crystal & case & theory & remark & reaction energy (from the separated reactants to the adsorbed products) [eV] \\
\hline
aminated monoclinic HfO2(001), with 3.8 bridging NH2 and 3.8 bridging OH per nm² & reaction Mo(CO)6 → MoC6O6* (in which its C bonds to the surface's O), 1.06 nm² cell & HSE06-D3(BJ)//r²SCAN+rVV10 & not checked against measurements; the slab has a lower form & -0.45 \\